Simulation summary

gaseous Sn(OH)(iPr-amd), name: (N,N'-diisopropylacetamidinato)(hydroxo)tin by binary-encounter-Bethe (BEB) theory on Hartree-Fock orbitals with an ωB97M-V threshold (remark: not checked against measurements) => electron ionization (EI) cross-section peak energy 76 eV
wurtzite aluminium nitride, S_{N}-V_{N} complex, charge -1, spin 1/2, about C1 symmetry, nucleus: N with 4 Al at 1.84 to 1.93 Å, 4.37 Å from the atom with the most spin by DD-PBE0 on HSE06 geometries => isotropic part of the nitrogen-14 hyperfine tensor 17.7 MHz, dipolar hyperfine coupling T of ¹⁴N (A∥ = A_iso + 2T) 1.55 MHz, CQ(¹⁴N) -0.43 MHz, Voronoi atomic spin population ρ 0.037 electrons
beta-gallium sesquioxide [No. 12], Na_{Ga}, Wyckoff position 4i, 6-fold coordinated by O, average bond length 1.99 Å by HSE06 (remark: a charge may not be stable; a further charge may be stable) => highest stable charge state 1 e
SiC [F-43m], Ti on Si's site at the Si core of the 90° Shockley partial, Burgers vector 1/6⟨112⟩, line along ⟨110⟩, glide plane (111), core structure: glide set, with the double-period reconstruction, one defect per 12.3 Å of line by r²SCAN (remark: not checked against measurements) => core-site defect level (+2/+1) above bulk Ev 0.71 eV, core-site defect level (+1/0) above bulk Ev 0.75 eV
tetragonal barium metatitanate [No. 99], Ni_{i} by HSE06 (remark: the perfect host is probably unstable at 0 K; a lower state may be missing; this method missed its lab check on levels) => full width at half maximum of the emission band at room temperature for electron capture at charge +3 0.65 eV
H interstitial in 3:1:2 (In:W:Zn) amorphous In-W-Zn oxide, 155-atom cell, configuration 6, Fermi energy at the conduction band edge, ½H2 reference by HSE06 (remark: a learned potential made the glass; not checked against measurements) => E_f at the most stable site (q = +1) -0.60 eV, E_form at the most stable site (q = -1, hydride only for q = -1) -0.30 eV
a-Ga-Zn-O (cation ratio Ga:Zn = 5:1), O atom (neighbours Ga at 1.88 Å (which has 5 O), Ga at 1.89 Å (3 O), Zn at 2.01 Å (4 O); 2.89 Å from the defect) at an O vacancy (charge +1; the missing O was bonded to 3 Ga; nearest metals Ga at 1.9 Å, Ga at 2.1 Å, Ga at 2.9 Å, Ga at 3.0 Å and Zn at 3.5 Å) by HSE06 on r2SCAN geometries (remark: not checked against measurements; a learned potential made the glass; this form is never the stable one in HSE06) => ¹⁷O isotropic hfcc -46.5 MHz, principal ¹⁷O hyperfine coupling constant of smallest magnitude -35.5 MHz, intermediate-magnitude ¹⁷O A-tensor principal component -35.8 MHz, largest-magnitude principal value of the ¹⁷O hyperfine tensor -68.2 MHz
α-cristobalite SiO2(101) with 4.9 OCH3 per nm², etch step (*O)3Si(OCH3) + HF(g) + HF(g) → (*O)3SiF + CH3OH(g) + HF(g) (HF replacing OCH3, with a second HF as the proton's relay), periodic slab with a lateral area of 1.63 nm² by HSE06-D3(BJ)//r2SCAN+rVV10 with a CCSD(T) cluster correction (remark: r2SCAN+rVV10 missed its lab check on barriers) => activation energy Ea with respect to the adsorbed reactant state 1.12 eV, TS energy relative to isolated reactants 0.27 eV, reverse barrier height measured from the adsorbed product state 1.54 eV, overall reaction barrier, taken as the greatest climb from any state to a later one on the energy profile including desorption 1.12 eV
V_O near an interface of HfO2/SiO2/Si(001), d = 4.6 Å on the amorphous HfO2 side of interface 3 (second SiO2/HfO2 interface), coordinated by 3 Hf by TASK (remark: one site in one model; includes a wider rearrangement of the stack; not converged with the cell's size; a lower structure may be missing; the same calculation in HSE06 missed its lab check) => Et − Ev (+2/0), Si 0.47 eV
isolated Ta adatom on strained Cu(110) (in-plane εxx = εyy = −3%) by transition-state theory on PBEsol with r2SCAN+rVV10's prefactor (remark: not checked against measurements; the adatom is metastable, as it's lower once it enters or rearranges the surface; the adatom is partly embedded, or the surface buckles under it; the prefactor is assumed, and may be tenfold off) => per-path rate constant for adatom exchange with a surface atom at 25 °C 6e+09 s⁻¹, per-path rate constant for adatom exchange with a surface atom at 100 °C 2.4e+10 s⁻¹, per-path rate constant for adatom exchange with a surface atom at 250 °C 1.1e+11 s⁻¹, per-path rate constant for adatom exchange with a surface atom at 400 °C 2.6e+11 s⁻¹
a-Ga-Zn-O (cation ratio Ga:Zn = 1:1), Zn atom (bonded to 5 O; 2.60 Å from the defect) at interstitial H (charge +1; as a hydroxyl; nearest metals Zn at 2.5 Å, Ga at 2.5 Å, Zn at 2.5 Å, Zn at 2.6 Å and Ga at 2.8 Å) by r²SCAN (remark: such values missed their lab check; a learned potential made the glass; includes a lasting rearrangement of the glass; the sign means little, as η is near 1) => C_Q(⁶⁷Zn) 19.3 MHz, EFG tensor asymmetry 0.92
clean Ru(0001), band of the Mo-Cl stretch of Cl bonded to Mo and Ru (one mode per cell) at the reacting site before the step MoCl3* → MoCl2* + Cl* (earlier: MoCl5 dissociates at its bond to Cl, then the fragment gives Cl to the face), lateral cell size 1.0 nm² by PBEsol (remark: not checked against measurements; other bonds also changed, which the equation doesn't show) => IR intensity per cell from the dynamic dipole normal to the surface 1.7 km/mol
a-In-Zn-O (cation ratio In:Zn = 5:1), O atom (bonded to 3 In and 1 Zn; 3.89 Å from the defect) at an O vacancy with one H 4.1 Å away (charge +1; as H on metal; the missing O was bonded to 4 In; the metals nearest to the vacant site are In at 2.2 Å, In at 2.3 Å, In at 2.5 Å, In at 2.7 Å and Zn at 2.9 Å) by r²SCAN (remark: not checked against measurements; a learned potential made the glass; without the cell's charged background, about 0.2 eV higher per unit of positive charge; with the core hole its sign may differ) => O 1s binding energy shift in the initial-state approximation, relative to the O mean in the pristine film -0.53 eV, initial-state ΔBE(O 1s) vs. the same atom without the defect -0.03 eV
p(2×1)-O/Mo(110) with O at 0.5 ML in 3-fold hollow sites, one impact of a neutral 35 eV Ar atom, along the normal, aimed 0.1 Å from the highest Mo atom, closest distance of the line 1.77 Å to O 1.1 Å above the top and 1.78 Å to O 1.1 Å above the top, with the slab at 0 K, when the force on the projectile is greatest by PBEsol on r2SCAN geometries (remark: not checked against measurements; one trajectory, not a mean) => potential energy U, with U = 0 for the slab at rest and the projectile infinitely far away 22.97 eV
molybdenite (moly disulfide) [No. 194], O_{S}-O_{S} complex, D3h-symmetric center with q = 0, 2H host with measured lattice constants by HSE06 => O–Mo separation averaged over 3 neighbouring Mo atoms around the defect's other O atom 2.049 angstrom, mean separation of one of the defect's two oxygen atoms from 3 neighbouring molybdenum atoms 2.049 angstrom
clean Pt(111), reaction BCl3 → BCl2* + Cl* (dissociative adsorption), 1.07 nm² slab cell by rev-vdW-DF2//r2SCAN+rVV10 (remark: r2SCAN+rVV10 missed its lab check on barriers; its electronic state is in doubt) => energy barrier measured from the adsorbed state 0.11 eV, ETS relative to separated reactants -0.80 eV, Ea,rev 0.07 eV, overall activation energy, largest rise from any state to a later one 0.11 eV
bare anatase TiO2(101), ordered monolayer of the carboxylic acid C12H24O3 (R-COOH → RCOO* + H*, R = 11-hydroxyundecyl, H* on a surface anion), 5.17 molecules per nm², 2 per cell by BEEF-vdW on rev-vdW-DF2 geometries (remark: this kind of calculation missed its lab check; such changes were mostly too negative) => work function change upon coating (vacuum level shift, no band bending) 0.00 eV
ScF3(100) (6-fold coordinated site), reaction Sc* + F* + HNMe2(g) → Sc(NMe2)* + HF(g) at a top Sc atom (originally bonded to 6 F), lateral cell area of 1.62 nm² by r2SCAN+rVV10 (remark: not checked against measurements) => reaction energy for uptake of the ligand 1.10 eV
a-In-Zn-O (cation ratio In:Zn = 1:2), O atom (bonded to 2 In and 2 Zn; 3.44 Å from the defect) at an O vacancy (charge 0; the missing O was bonded to 4 Zn; nearest metals Zn at 1.4 Å, Zn at 1.6 Å, Zn at 1.7 Å, Zn at 2.3 Å and Zn at 3.1 Å) by HSE06 on r2SCAN geometries (remark: such values missed their lab check; a learned potential made the glass) => ¹⁷O quadrupolar coupling constant C_Q 1.85 MHz
substrate-free ZrO2 film with a thickness of 6 cation layers, cut parallel to the (100) plane of the polar Pca21 crystal, polar axis c, 1×2 cell, bare, 1 Ta for Zr and 1 N for O per 51 Å² cell, dopants in the outermost cation layer by LDA on r2SCAN+rVV10 geometries (remark: not checked against measurements) => solution energy for uptake of monoclinic TaON and release of monoclinic ZrO2 0.040 eV per Ta, change in vacuum-level offset upon doping (face nearer the dopants minus far face) -0.26 eV
short-circuited Mo(110)/wurtzite Al0.67Sc0.33N(0001)/Mo(110) capacitor, 8 cation planes thick, ordered alloy with zigzag chains of the rarer cation, bcc Mo strained to fit the film, abrupt single-domain model, polarized from bottom to top, with one N vacancy in the layer of cation plane 3 from the bottom, one per 83 Å², neutral cell by r2SCAN+rVV10 (remark: not checked against measurements) => nearest Sc-to-vacancy distance (relaxed) 2.09 angstrom, nearest Al-to-vacancy distance (relaxed) 1.92 angstrom
first intermediate in the aqueous cleavage of the Ge-Ge bond of Ge(OGeH3)2(GeH3)-GeH3 (a cluster model of germanium under its native oxide) by OH⁻, 3 further explicit waters, etchant at 1 mol/L, associative path; at this point: adduct by ωB97M-V/SMD//B3LYP-D4 => Wiberg bond index (WBI) for the Ge-Ge bond to the departing group 0.91, charge of the central Ge in Knizia's intrinsic atomic orbital scheme 0.92 e, IAO-derived partial atomic charge on the Ge being displaced 0.22 e
bare Si(100), with buckled dimers (p(2×2)), C atom (bonded to 3 H and C; one of 4 alike) of intact adsorbed SiH2(NEt2)2, coverage 0.42 per nm² by HSE06 ΔSCF on r2SCAN+rVV10 geometries (remark: its lab check passed, but had no case like this; partly dissociated, with a bond stretched by over 18%; at best metastable, as a reacted form is lower) => C 1s binding energy (referenced to the vacuum level of the adsorbate-free surface, calibrated to one measured line) 290.07 eV
non-crystalline In–Ga–Zn oxide with [In]:[Ga]:[Zn] = 2:1:3, O atom (neighbours Ga at 1.84 Å (which has 4 O), Zn at 2.01 Å (3 O), Zn at 2.07 Å (4 O), In at 2.23 Å (6 O); 2.29 Å from the defect) at an O vacancy (charge +2; the missing O was bonded to 1 Ga and 2 Zn; nearest metals Zn at 2.0 Å, Ga at 2.4 Å, Zn at 2.7 Å, Zn at 2.8 Å and Ga at 3.3 Å), convolved with a 1 eV broadening function, energies calibrated on the observed peak of ZnO by r2SCAN with half a core hole (remark: such values missed their lab check; a learned potential made the glass; includes a lasting rearrangement of the glass) => onset energy of the oxygen K-edge NEXAFS spectrum at the 0.25 Mb level 532.22 eV, centroid energy of the O K-edge absorption spectrum between 528 and 548 eV 538.94 eV, oxygen K-edge absorption peak energy (1st of 3 peaks) 533.6 eV, O K-edge NEXAFS peak energy (2nd peak out of 3) 537.6 eV, photon energy at the 3rd of 3 O K-edge absorption maxima 546.4 eV
zincblende indium monophosphide [No. 216], Sn_{In}-V_{P} complex, charge +1, spin 1/2, about Cs symmetry, nucleus: In with 4 P at 2.55 to 2.58 Å, 4.22 Å from the atom with the most spin, mean of 2 alike by DD-PBE0 on HSE06 geometries (remark: this charge is never the stable one; the isotropic part lacks core polarization) => ¹¹⁵In isotropic hyperfine constant 85.3 MHz, ¹¹⁵In anisotropic HF coupling A_aniso (A∥ = A_iso + 2A_aniso) 5.19 MHz
α-germanium, S_{Ge}-V_{Ge} complex, lowest-energy configuration for each charge state by DD-r2SCAN => relaxation volume for q = -1, EF at the VBM -16.3 Å3, relaxation volume in charge state -1 with the Fermi level at the conduction band minimum -24.0 Å3, lower bound over defect orientations of the formation energy change per unit tensile biaxial strain in the (001) plane, charge -1, Fermi level at VBM 75 meV/%, (dE_f/dε_∥)_max over orientations, (001) biaxial strain, tension positive, q = -1, EF = E_VBM 142 meV/%, strain derivative of the defect formation energy for uniaxial stress along [110] (tensile strain positive), charge state -1, EF at the VBM, minimum over defect orientations 9 meV/%, maximum strain derivative of the defect formation energy over orientations, uniaxial tension along [110], charge state -1, Fermi level at the VBM 131 meV/%
alpha-Al2O3 [R-3c], Mg on Al's site next to Y on Al's site, charge 0, spin 1/2, about C1 symmetry by PBEsol on HSE06 geometries => total aluminum spin population -0.01 electrons, total magnesium spin population 0.00 electrons, total oxygen spin population 0.99 electrons, total yttrium spin population 0.01 electrons
Ti_Ga + H near the interface of amorphous HfO2 on amorphous InGaZnO4, 2.9 Å from interface 1 on the amorphous InGaZnO4 side by HISS (remark: one site in one model; not checked against measurements) => reaction energy for defect passivation using H2 molecules as source or sink of atoms, Fermi level at the middle of the amorphous InGaZnO4 band gap (exothermic negative) -1.83 eV
hydrogen incorporated interstitially at the coincidence phase boundary between (001)-oriented TiSi2 in the C54 structure and N-terminated, (111)-oriented TiN, 1 solute per 1.38 nm², 7:19 surface-cell coincidence, twist 4.2°, TiN strain -3.1% and -3.6%, axes set so that a < b < c by r²SCAN (remark: not checked against measurements; an idealized interface, with no sites tried inside the TiN) => E_seg,min (bulk interstitial reference in TiSi2, negative = bound) -0.42 eV
freestanding (111)-oriented monoclinic Hf0.5Zr0.5O2 (P21/c) thin film with a thickness of 6 cation layers, Hf and Zr in alternating planes, unpassivated surfaces, 1 Sr replacing Hf and 1 O vacancy per 49-Å² cell, dopants centrally placed by r2SCAN+rVV10 (remark: not checked against measurements) => average ECN of Sr 6.1, average nearest-neighbor bond length of Sr 2.445 angstrom, mean QTAIM charge of Sr 1.60 e, separation of the closest Sr–V_O pair 1.65 angstrom, average change in bond vectors far from the dopants 0.05 angstrom
Ge vacancy near the relaxed Si0.25Ge0.75(001)/SiO2 interface, at a depth of 2.1 Å in the Si0.25Ge0.75 from interface 2, with 2 Ge + 2 Si as nearest neighbors by HSE06 (remark: one site in one model) => spin-only total magnetic moment of the supercell, charge state 0 0.00 μ_B, shortest Si-Ge distance across the vacancy in charge state 0 2.51 angstrom
a-In-Ga-O (cation ratio In:Ga = 3:1), O atom (bonded to 4 In at 2.10 to 2.20 Å), quenched sample no. 7, free of defects by HSE06 on r2SCAN geometries (remark: such values missed their lab check; a learned potential made the glass) => ¹⁷O quadrupolar coupling constant C_Q 1.72 MHz